Simulation summary

C at a vacancy trap on the N sublattice of tungsten mononitride [Pm-3m, no. 221] was studied in RPBE on rescaled r²SCAN geometries (remark: not checked against measurements), where its base-10 logarithm of the number of vacancies per host atom needed to bind half of the carbon atoms at 100 °C equals -15.7, its base-10 logarithm of the number of vacancies per host atom needed to bind half of the carbon atoms at 400 °C equals -9.1 and its base-10 logarithm of the number of vacancies per host atom needed to bind half of the carbon atoms at 800 °C equals -6.0.